Computed values

[r²SCAN+D3(BJ)] monoclinic ordered WSe0.75Te1.25 (space group Pm, #6): ⟨d⟩ from the W site to its 8 NNs = 2.730 Å
[PBE] W2CoNiSi8 (space group P2/m): ⟨d⟩ from the W site to its 8 NNs = 2.592 Å